{"formula": "manganese aluminium boride MAB phase", "sg": "Cmmm, #65", "case": "+1.2% biaxial strain in the (001) plane", "xc": "GGA-PBEsol", "magnetic moment [μB per atom]": 0.15}
{"formula": "ScFeC2", "sg": "P4/nmm, #129", "xc": "GGA-PBEsol", "magnetic moment [μB per atom]": 0.19}
{"formula": "Cu4O3", "sg": "I41/amd, #141", "xc": "r²SCAN", "magnetic moment [μB per atom]": 0.28}
{"formula": "RuPtCoAl3", "sg": "P4mm, #99", "case": "+3% biaxial strain in the (001) plane, other dimensions held", "xc": "r²SCAN", "magnetic moment [μB per atom]": 0.09}
{"formula": "ZrFe5B2", "sg": "Immm, #71", "case": "spins ferromagnetic", "xc": "GGA-PBEsol", "magnetic moment [μB per atom]": 1.10}
{"formula": "Mg2FeO4", "sg": "Cmmm, #65", "case": "spins 120° spiral", "xc": "GGA-PBEsol", "magnetic moment [μB per atom]": 0.00}
{"formula": "Mn2Co3Zn", "sg": "P-3m1, #164", "xc": "BLYP", "magnetic moment [μB per atom]": 1.26}
{"formula": "TaCo5", "sg": "C2/m", "xc": "r²SCAN", "magnetic moment [μB per atom]": 1.12}
{"formula": "CaLa2RhO6", "sg": "R-3, #148", "case": "-0.75% biaxial strain in the (0001) plane", "xc": "HSE", "magnetic moment [μB per atom]": 0.10}
{"formula": "C12H20CoN2O12", "sg": "C2/m", "case": "at 1 GPa", "xc": "HSE", "magnetic moment [μB per atom]": 0.06}
{"formula": "Fe9Al8In4", "sg": "P1, #1", "case": "+0.75% biaxial strain in the (100) plane", "xc": "r²SCAN", "magnetic moment [μB per atom]": 0.91}
{"formula": "Co4NiPt4Cu", "sg": "Cm, #8", "case": "at 3 GPa", "xc": "GGA-PBEsol", "magnetic moment [μB per atom]": 0.91}
{"formula": "RuNiCo4", "sg": "C2/m, #12", "case": "on the lattice of RuIrCo4", "xc": "DFT-LDA", "magnetic moment [μB per atom]": 1.34}
{"formula": "Rb2MnI6", "sg": "Fm-3m, #225", "case": "on the lattice of K2MnI6", "xc": "HSEsol", "magnetic moment [μB per atom]": 0.34}
{"formula": "LaNiAs", "sg": "P63/mmc, #194", "case": "on the lattice of LaNiSb", "xc": "r²SCAN", "magnetic moment [μB per atom]": 0.00}
{"formula": "V2Pt2S6TeSe", "sg": "Cm, #8", "case": "on the lattice of Nb2Pt2S6TeSe", "xc": "vdW-DF", "magnetic moment [μB per atom]": 0.17}